NH3 adsorbed on Si/Ti-terminated Ti5Si3(0001) by optB88-vdW//rev-vdW-DF2 (remark: the same calculation in rev-vdW-DF2 missed its lab check on binding energies; the program warned about an electronic state) → harmonic Gibbs free energy of adsorption at 10 Pa and 200 °C -0.11 eV, harmonic Gibbs free energy of adsorption at 10 Pa and 300 °C 0.11 eV, harmonic Gibbs free energy of adsorption at 10 Pa and 400 °C 0.33 eV
BPSG with an atomic ratio B:P:Si = 3:2:14 (modeled as Si28B6P4O75), one CO2 molecule, at the bottleneck of one simulation cell, in a ring of 5 Si, 3 B, 1 P and 9 O atoms, centered 1.69 Å from the nearest atom of the unperturbed glass, shortest contact C–O 2.37 Å by r²SCAN+rVV10 (remark: not checked against measurements; the glass is a bond-switching model) → activation energy of permeability (peak of the lowest-barrier path across the glass, gas-phase reference) 1.22 eV, diffusion activation energy ED (maximum along the most favourable pathway through the glass, measured from the most stable site) 1.70 eV, ZPE correction to the permeation barrier 0.05 eV
Ir(CH2CHCH2)(CH2CHCH)* dissociation into Ir(CH2CHCH2)* and CH2CHCH* on the Al/Ir-terminated IrAl(110) surface by harmonic transition-state theory on r²SCAN+rVV10//rev-vdW-DF2 (remark: the same calculation in rev-vdW-DF2 missed its lab check on barriers) → decadic logarithm of the forward rate coefficient in s⁻¹ at 200 °C -0.9, decadic logarithm of the forward rate coefficient in s⁻¹ at 300 °C 1.7, decadic logarithm of the forward rate coefficient in s⁻¹ at 400 °C 3.5, log10(k_rev/s⁻¹) at 300 °C, per site at unit coverages 9.3
the gas-phase dissociation SiPh(OMe)2⁻ → Si(OMe)2 + Ph⁻ by ωB97M-V//ωB97X-D3(BJ) (remark: not checked against measurements) → energy of dissociation at 0 K 2.44 eV
gaseous BCl2(dmp), name: dichloro(3-dimethylaminopropyl)borane by ωB97M-V without VV10//ωB97X-D3(BJ) (remark: not checked against measurements) → mean static electronic polarizability volume α′ 16.0 Å^3
amorphous InGaZnO4 surface with OH at an areal density of 6.9 nm⁻², O atom (in H3OSi; bonded to H and Si; accepting an H bond from O, donating an H bond to O) of the adsorbed product of the step O-SiH3* + H2O → O-SiH2(OH)* + H2 (earlier: SiH3(NiPr2) binds at O-H and loses NiPr2 as HNiPr2), surface concentration Γ = 0.86 nm⁻² by HSE06 ΔSCF on r²SCAN+rVV10 geometries (remark: its lab check passed, but had no case like this; one small patch, and a learned potential made the glass; the surface is metastable, as it has a lower form; the product may have lower forms) → O 1s binding energy (referenced to the vacuum level of the adsorbate-free surface, calibrated to one measured line) 536.54 eV, binding energy offset of the oxygen 1s photoemission peak from the substrate's own peak 2.00 eV
electron-impact polar dissociation of FeS gas to S⁻ + Fe⁺ by CCSD(T)//ωB97X-D3(BJ) (remark: not checked against measurements; a ground state's spin is unsure) → thermochemical onset at 0 K 8.90 eV
clean Ru(0001), reaction HfCp2Me2 → Hf(C5H5)Me2* + C5H5* (HfCp2Me2 = bis(cyclopentadienyl)dimethylhafnium), surface cell area 1.01 nm², p = 10 Pa by transition-state theory on r²SCAN+rVV10 (remark: this method missed its lab check on sticking probabilities; a higher saddle may lie on the way) → log10 of the rate constant of the reverse reaction in s⁻¹ at 250 °C -1.7, log10 of the reactive sticking probability at 250 °C 0.0
a-TiO2 slab with 4.1 surface OH per nm², MoCl5 adsorbed on a full inhibitor layer of butylphosphonic acid (bound by BuPO3H2 + OH* → PC4H10O3* + H2O; 3.4 per nm²), slab cell with a surface area of 1.46 nm² by rev-vdW-DF2//r²SCAN+rVV10 (remark: not checked against measurements; one patch of a glass that a learned potential made) → energy of molecular adsorption, with negative values meaning bound -0.69 eV
N_O in amorphous In-Zn oxide (In:Zn = 2:1), O site, pre-defect bonds 2.07/2.10 Å to Zn and 2.17/2.32 Å to In, EF = EC, vs. ½N2 and ½O2 by r²SCAN (remark: a learned potential made the glass; not checked against measurements, and a related check on crystals missed; a single hole may be bound too weakly; one site in one model) → E^f (q = 0) 4.61 eV
reaction SiCl2SiCl3* → SiCl3* + SiCl2* on Si-terminated C54-TiSi2(111) precovered with 8.8 Si per nm², lateral cell area: 1.36 nm² by r²SCAN+rVV10//rev-vdW-DF2 (remark: the same calculation in rev-vdW-DF2 missed its lab check on clean surfaces' barriers; the barrier may be too high, as the path starts above the reactants' lowest state) → intrinsic activation energy of the surface step, from the adsorbed reactant 1.15 eV, reverse activation energy relative to the separately adsorbed products 1.53 eV, change in apparent activation energy relative to the clean surface, both measured from the gas phase 0.67 eV
sapphire (alumina), C–Si defect pair (C_Al–Si_Al), C3-symmetric defect with net charge 0 by HSE06 at r²SCAN's lattice → mean C–O distance (defect C to 3 O neighbours) 1.484 Å, mean Si–O distance (defect Si to 3 O neighbours) 1.757 Å
Pd3Bi2S2 (C2/m), r2SCAN-optimized geometry, lattice parameters a > b > c by LAK + Boltzmann transport with a constant mean free path (remark: not checked against measurements) → transverse ordinary magnetoresistance Δρ/ρ0 (three-axis mean, B × mean free path = 100 T·nm) 1.6 %, transverse ordinary magnetoresistance Δρ/ρ0 (three-axis mean, B × mean free path = 1000 T·nm) 47 %, longitudinal orbital MR (three-axis average, field × mean free path = 100 T nm) 0.78 %, longitudinal orbital MR (three-axis average, field × mean free path = 1000 T nm) 16 %
HiPr-amd adsorbed on Co/Si-terminated CoSi(100), HiPr-amd: N,N'-diisopropylacetamidine by rev-vdW-DF2 → d(C_ads–Co_surf), shortest 2.03 Å, d(N_ads–Si_surf), shortest 1.75 Å, d(N_ads–Co_surf), shortest 2.02 Å, longest C–C bond in the adsorbed species 1.53 Å, longest intra-adsorbate C-N bond length 1.49 Å
α-quartz silica (P3_221), substitutional C impurity at the Si site (C_Si), spin-polarized, total moment 1 μB at charge state +1 and 0 μB at charge state 0 by r²SCAN → total mass-weighted distortion ΔQ (+1/0) 5.87 amu^½ Å, max. atomic displacement, +1/0 0.76 Å
gas-phase dissociation MgH(NEtMe) → Mg(NEtMe) + H by CCSD(T)//ωB97X-D3(BJ) (remark: not checked against measurements) → bond cleavage energy at 0 K 3.00 eV